DFT results

Ba2TiSnO6 (P4/mmm) / r²SCAN+rVV10 / calculated direct band gap 2.410 eV
Mo-Ta compound MoTa₂ (P-3m1, #164) / PBE / bulk modulus 218 GPa
Cu-Sn compound CuSn₄ (Ccce, #68), (010)-plane biaxial strain: -1.5% / PBE / volume per atom 24.2 Å3/atom
magnesium cadmium zinc telluride (Mg₂CdZn₂Te₅) (Imm2, #44) / PBEsol / volume per atom 31.2 Å3/atom
Mg₂ZrGeO₆ (R3, #146) / SevenNet-0 (machine-learned potential) (remark: without LO-TO splitting) / highest phonon wavenumber at q = 0 (without LO–TO splitting) 648 1/cm
AlB3N3Sb (Pmm2) / r²SCAN+D3(BJ) (remark: doubtful: it includes the strain energy of another functional's geometry) / E_form -0.23 eV per atom
gadolinium molybdenum silicide (Gd₂Mo₃Si₄) (P2₁/c, #14) / PBE+U / cell length a 6.901 Å / lattice constant b 6.958 Å / c-axis length 6.802 Å / angle between the a and c axes of the conventional cell 109.0 deg
PtCuGe2 (Pnnm) / LDA (remark: doubtful: it includes the strain energy of another functional's geometry) / E_form -0.26 eV per atom
Pt-Cu-Al compound PtCuAl₃ (P-3m1, #164) / revPBE / calculated band gap 0.00 eV
molybdenum vanadium sulfide (Mo₃VS₈) (P-6m2, #187) / LDA / DOS within ~0.4 eV of E_F 0.207 states/eV per atom / largest single-site spin moment (m_max) 0.000 μ_B
lanthanum nickel bismuth silicide (LaNi₂BiSi) (I4mm, #107) / PBEsol / E_form -0.60 eV per atom
3R-NbS₂ / LDA / DOS within ~0.2 eV of E_F 0.838 states/eV per atom / Fermi-surface average of v_F 2.646 10⁵ m/s
niobium tungsten nickel silicide (NbWNiSi₆) (I4mm, #107) / PET-OMat-S (machine-learned potential) / E_form -0.28 eV per atom
lanthanum platinum tin oxide (La₂PtSnO₆) (R-3, #148) / PBEsol / E_form -2.17 eV per atom
barium zirconium titanium oxide (Ba₃ZrTi₂O₉) (Amm2, #38), (100)-plane biaxial strain: +2% / PBE / hole effective mass (harmonic mean over directions) 1.465 m_e / strain energy 5.068 meV/atom / mean biaxial stress (tension positive) 2.891 GPa
RbNaSe (F-43m) / PBE+D3(BJ)+SOC / calculated direct band gap 2.010 eV